Calculated properties

1. As₂BeK₄ in R3̄m, rhombohedral: r²SCAN+rVV10 isochoric specific heat at 298 K 0.516 J/(g K)
2. BaCu₂S₄Sn in P3₁21, trigonal: r2SCAN meta-GGA static permittivity 11.6
3. Cs₄O₁₀Pa₃ in I4/mmm, tetragonal, at 300 K: r2SCAN meta-GGA median free path (heat carriers) 13 nm, median speed (heat carriers) 2.3 km/s, median lifetime (heat carriers) 7.5 ps
4. B₂CuO₄ in I4̄2d, tetragonal: r2SCAN meta-GGA rms displacement at 298 K (Cu, c) 0.066 Å, rms displacement at 298 K (Cu, perpendicular to c) 0.063 Å, rms displacement at 298 K (B, c) 0.059 Å, rms displacement at 298 K (B, perpendicular to c) 0.058 Å, rms displacement at 298 K (O, c) 0.064 Å, rms displacement at 298 K (O, perpendicular to c) 0.061 Å
5. filled skutterudite Fe₄P₁₂Th, conduction electrons: r²SCAN+SOC (remark: The undoped crystal's own electrons and holes change the coefficient by 10 μV/K or more up to 10¹⁸ per cm³ at 600 K and up to 10¹⁹ at 900 K, and the second set's often at heavier doping and lower temperature too. Those values, of which some even have their sign reversed, hang on the gap, and on giving electrons and holes the same relaxation time. r2SCAN usually makes a gap too narrow. HSE06 gives these bands a gap of 1.05 eV) Seebeck coefficient at 900 K (doping 1e+18 per cm³) 92 μV/K, Seebeck coefficient at 900 K (doping 1e+19 per cm³) -524 μV/K, Seebeck coefficient at 900 K (doping 1e+20 per cm³) -412 μV/K, Seebeck coefficient at 900 K (doping 1e+21 per cm³) -216 μV/K
6. Ba9Ge4O in I4/m: HSE06+SOC undoped carriers of each sign (300 K) 5.7e+15 per cm³, undoped carriers of each sign (600 K) 1.3e+18 per cm³, undoped carriers of each sign (900 K) 1.3e+19 per cm³
7. Sr2GaTaO6 in I4/m, holes: HSE06+SOC Seebeck coefficient at 600 K (doping 1e+18 per cm³) 794 μV/K, Seebeck coefficient at 600 K (doping 1e+19 per cm³) 596 μV/K, Seebeck coefficient at 600 K (doping 1e+20 per cm³) 398 μV/K, Seebeck coefficient at 600 K (doping 1e+21 per cm³) 204 μV/K
8. BaMg2Se3 in Immm: r²SCAN+rVV10 rms displacement along one axis at 298 K (Ba) 0.117 Å, rms displacement along one axis at 298 K (Mg) 0.107 Å, rms displacement along one axis at 298 K (Se) 0.103 Å
9. CuHfSe₃Tl in Cmcm, orthorhombic, conduction electrons: r²SCAN+SOC (remark: The undoped crystal's own electrons and holes change the coefficient by 10 μV/K or more up to 10¹⁸ per cm³ at 600 K and up to 10¹⁹ at 900 K, and the second set's often at heavier doping and lower temperature too. Those values hang on the gap, and on giving electrons and holes the same relaxation time. r2SCAN usually makes a gap too narrow. HSE06 gives these bands a gap of 1.19 eV) highest power factor over relaxation time (300 K) 28 ×10¹⁰ W/(m K² s), highest power factor over relaxation time (600 K) 52 ×10¹⁰ W/(m K² s), highest power factor over relaxation time (900 K) 68 ×10¹⁰ W/(m K² s)
10. GaO₈V₃Zn₂ in R3̄, rhombohedral: r²SCAN+U (remark: without LO-TO splitting) top optical phonon 683 cm-1
11. CaCo(CO3)2 in R-3, at 600 K: r²SCAN+U frequency below which heat is carried (50%) 81 cm-1, frequency below which heat is carried (90%) 216 cm-1
12. AgCl₂Cs in P4/nmm, tetragonal: r²SCAN+rVV10 mean on site force constant (Cs) 24 N/m, mean on site force constant (Ag) 50 N/m, mean on site force constant (Cl) 46 N/m